Simulation summary

HISS run on α-quartz SiO2, H–vacancy defect pair (H_i–v_O), total magnetic moment 0 μB for q = +3 and 1 μB for q = +2 (remark: one charge is never the lowest (negative U); the pair isn't bound at some charges; an unsure charge correction; this method missed its lab check) finished: transition level ε(+3/+2) measured from the VBM = 3.94 eV, transition level ε(+3/+2) measured down from the CBM = 5.03 eV
HSE06 hybrid DFT run on orthorhombic Sb2Se3 [#62], interstitial H atom (H_i) (remark: a lower state may be missing) finished: transition level ε(+1/−1) measured from the VBM = 1.03 eV, transition level ε(+1/−1) measured down from the CBM = 0.41 eV
HSE06 hybrid DFT run on baddeleyite-type HfO2, Ir-on-Hf substitution (IrHf) (remark: spin-orbit coupling matters here, and is left out; less sure for a partly filled d or f shell; an unsure finite-size correction; the host's gap may be too narrow) finished: transition level ε(−3/−5) measured from the VBM = 5.40 eV, transition level ε(−3/−5) measured down from the CBM = 0.32 eV
DD-RSH-CAM run on InAlP2 [#115], Ru-on-Al substitution (RuAl) (remark: less sure for a partly filled d or f shell) finished: transition level ε(+1/0) measured from the VBM = 0.78 eV, transition level ε(+1/0) measured down from the CBM = 1.59 eV, transition level ε(0/−1) measured from the VBM = 1.32 eV, transition level ε(0/−1) measured down from the CBM = 1.05 eV
HSE06 hybrid DFT run on cubic La2O3 [#206], In-on-La substitution (InLa), 8a site, CN = 6 (O), d_avg = 2.45 Å (remark: r2SCAN misplaces the host's 4f levels; the host's gap may be too narrow) finished: transition level ε(0/−2) measured from the VBM = 3.81 eV, transition level ε(0/−2) measured down from the CBM = 1.13 eV
r2SCAN meta-GGA run on diamond cubic Si [Fd-3m], Sn on Si's site next to Zn on Si's site, in its lowest form at each charge finished: transition level ε(−1/−2) measured from the VBM = 0.73 eV, d(E_T − E_V)/dp, -1/-2 level = 0 meV/GPa, pressure coefficient of E_C − ε(-1/-2) = -18 meV/GPa
DD-r²SCAN run on α-Ge, N–C defect pair (NGe–CGe), lowest-energy configuration for each charge state finished: transition level ε(0/−1) measured from the VBM = 0.30 eV, d(E_T − E_V)/dp, 0/-1 level = -4 meV/GPa, pressure coefficient of E_C − ε(0/-1) = 52 meV/GPa
r2SCAN meta-GGA run on monoclinic Ga2O3, O–H defect pair (O_i–H_i), total magnetic moment 1 μB for q = +2 and 0 μB for q = +1 (remark: the pair isn't bound at some charges; this method missed its lab check) finished: transition level ε(+2/+1) measured from the VBM = 0.06 eV, transition level ε(+2/+1) measured down from the CBM = 2.96 eV
HSE06 hybrid DFT run on rutile SnO2 [P42/mnm], Ga on Sn's site, net spin 1 μB at charge 0 and 0 μB at charge -1 finished: transition level ε(0/−1) measured from the VBM = 0.69 eV, transition level ε(0/−1) measured down from the CBM = 2.17 eV
HISS run on wurtzite AlN, O-on-N substitution (ON), total magnetic moment 1 μB for q = 0 and 0 μB for q = -1 (remark: one charge is never the lowest (negative U); this method missed its lab check) finished: transition level ε(0/−1) measured from the VBM = 5.58 eV, transition level ε(0/−1) measured down from the CBM = 1.04 eV
DD-r²SCAN run on CuAu-I ordered InGaAs2 [P-4m2], Nb on Ga's site, an ordered alloy, in its lowest form at each charge (remark: not checked against measurements) finished: transition level ε(+1/0) measured from the VBM = 0.39 eV, d(E_T − E_V)/dp, +1/0 level = -3 meV/GPa, pressure coefficient of E_C − ε(+1/0) = 103 meV/GPa
DD-r²SCAN run on beta-Si3N4 [#176], O–O defect pair (O_i–O_i), total magnetic moment 1 μB for q = -1 and 0 μB for q = -2 finished: transition level ε(−1/−2) measured from the VBM = 3.16 eV, transition level ε(−1/−2) measured down from the CBM = 3.79 eV
DD-RSH-CAM + a hydrogenic model with r²SCAN's band mass run on zinc-blende ZnS, interstitial Na atom (Na_i) (remark: a lower state may be missing; this method missed its lab check) finished: transition level ε(+1/0) measured from the VBM = 4.06 eV, transition level ε(+1/0) measured down from the CBM = 0.04 eV
HSE06 hybrid DFT run on cubic Sc2O3 [#206], interstitial Mo atom (Mo_i) (remark: a lower state may be missing; less sure for a partly filled d or f shell; an unsure finite-size correction; the host's gap may be too narrow; this method missed its lab check) finished: transition level ε(+6/+5) measured from the VBM = 0.81 eV, transition level ε(+6/+5) measured down from the CBM = 4.90 eV
G₀W₀@r²SCAN + r²SCAN relaxation energies run on paratellurite (TeO2), interstitial Pd atom (Pd_i) (remark: a lower state may be missing; less sure for a partly filled d or f shell; the host's gap may be too narrow; not converged with the cell's size; not checked against measurements) finished: transition level ε(+2/+1) measured from the VBM = 2.03 eV, transition level ε(+1/0) measured from the VBM = 2.33 eV
G₀W₀@r²SCAN + r²SCAN relaxation energies run on α-BeO, interstitial Au atom (Au_i) (remark: a lower state may be missing; spin-orbit coupling matters here, and is left out; less sure for a partly filled d or f shell; the carriers may be the host's own; an unsure finite-size correction; the host's gap may be too narrow; not converged with the cell's size; not checked against measurements) finished: transition level ε(+3/+2) measured from the VBM = 1.42 eV, transition level ε(+2/+1) measured from the VBM = 2.32 eV